| formula | symmetry | case | method | remark | result | experiment |
|---|---|---|---|---|---|---|
| 3R-calcium disilicide | R-3m | (11-20) slab, film 9.5 angstroms in thickness | SevenNet-0 (machine-learned potential) | - | surface energy 0.78 J/m2 | - |
| TaN (tantalum mononitride) | P-62m | (10-10) slab, film 10.6 angstroms in thickness | GGA-PBE | - | mean distance to the nearest neighbour 2.029 Å; distance between the film's outermost nuclei 9.035 Å; shortest distance between two atoms 1.926 Å | - |
| TiNbS4 | P-6m2 | - | LAK | - | density of states within about 0.4 eV of the Fermi level 0.439 states/eV per atom | - |
| Ge2Si5 | Imm2 | - | LDA | - | computed widest gap near the Fermi level 0.324 eV; computed gap between filled and empty levels 0.324 eV | - |
| NbTaK2O6 | Pmm2 | - | GGA-PBE | - | lattice constant a 4.012 Å; lattice constant b 8.026 Å; lattice constant c 4.106 Å | - |
| baddeleyite-type titania | P21/c | (001) slab, film 4.9 angstroms in thickness | GGA-PBE | doubtful: it includes the strain energy of another functional's geometry | surface energy 0.49 J/m2 | TiO2 (rutile, P42/mnm): mean surface energy 2.2 J/m² (surface enthalpy) |
| Ti2AlN | P63/mmc | neutral Ti vacancy, 32-atom cell | GGA-PBEsol | - | mean outward shift of the defect site's first shell of neighbours 0.064 Å; largest shift of a host atom 0.076 Å | - |
| Al3Ag | Pm-3m | (111) surface, 9.4 Å film | WC | doubtful: it includes the strain energy of another functional's geometry | surface energy 0.74 J/m2 | - |
| Ni3Ge2 | P-6m2 | (11-20) slab, film 7.7 angstroms in thickness | LDA | doubtful: it includes the strain energy of another functional's geometry | surface energy 1.64 J/m2 | - |
| BiAgO2 | C2/m | (010) slab, film 8.8 angstroms in thickness | PBE+D3(BJ) | - | ionization energy 4.54 eV | - |
| Ge2SSe | Pmc21 | freestanding sheet, number of layers: 2 | LDA | doubtful | electron affinity 3.80 eV | - |
| In2AlAs3 | P3m1 | (11-20) surface, 4.2 Å film | HSE06@PBE | - | computed smallest direct gap 2.416 eV | - |
| Al5Ni2 | P63/mmc | substitutional Fe impurity at the Ni site (9-fold site), substituted fraction x = 1/8 | MACE-MPA-0 (machine-learned potential) | - | substitution energy 0.29 eV | - |
| GaInSSe | Cm | freestanding sheet, number of layers: 1 | rev-vdW-DF2 | - | computed band gap 1.64 eV | - |
| NiNbSi | P42/mmc | - | LDA | - | density of states within about 0.2 eV of the Fermi level 1.043 states/eV per atom | - |
| NaBi3 | P63/mmc | (0001) surface, 8.4 Å film | GGA-PBEsol | - | surface energy 0.28 J/m2 | - |
| Ga2PSb | Pm | - | r²SCAN | - | energy of formation -0.32 eV/atom | - |
| GaInAs2 | P3m1 | neutral vacancy on the As sublattice (next to 4 In), 32-atom cell, μi = μi(pure element) | GGA-PBE | - | defect formation energy 2.08 eV | - |
| NbMn | - | (010) film, about 11 Å thick ({110} on the underlying cubic axes), with Fe for the outermost Mn | GGA-PBE | - | net moment 0.41 μB/atom | - |
| WTe2 (tungsten telluride) | - | neutral vacancy on the W sublattice in a sheet, 36-atom supercell, Te-rich conditions | SevenNet-l3i5 (machine-learned potential) | - | defect formation energy 0.42 eV | - |
| Ta2C (ditantalum carbide) | Fd-3m | (001) slab, film 8.8 angstroms in thickness | MACE-MPA-0 (machine-learned potential) | - | surface energy 2.60 J/m2 | - |
| face-centered cubic gold | - | (311) slab, film 12.5 angstroms in thickness | LDA | doubtful: it includes the strain energy of another functional's geometry | surface energy 1.38 J/m2 | Au (Fm-3m): mean surface energy 1.41 J/m² (near melting point) |
| GaInTe2 | R-3m | neutral vacancy on the Ga sublattice, 28-atom cell, μi = μi(pure element) | LDA | - | defect formation energy 0.24 eV | - |
| MoWN2 | P63/mmc | substitutional Sn impurity at the Mo site, 25% Sn doping | GGA-PBE | - | mean distance from the doped site to its 6 nearest neighbours 2.687 Å; change in volume per atom 7.782 % | - |